First-principles data

| crystal | system | theory | remark | principal ¹⁰¹Ru hyperfine coupling constant of smallest magnitude [MHz] | A(¹⁰¹Ru) principal component of intermediate magnitude [MHz] | ¹⁰¹Ru HFC principal value A_i (largest in magnitude) [MHz] | core-polarisation contribution to the isotropic ¹⁰¹Ru hyperfine constant [MHz] |
|---|---|---|---|---|---|---|---|
| tetragonal SrTiO₃ | point defect Ru_Ti, charge -1, spin 1/2, about C4h symmetry, nucleus: Ru with 6 O at 1.99 to 2.03 Å, part of the defect and with the most spin | HSE06 | transition-metal guests' couplings missed their lab check; some of the distortion may be the host's own; the orbital term is left out, and may be large | 44.0 | 44.0 | 152 | 21.4 |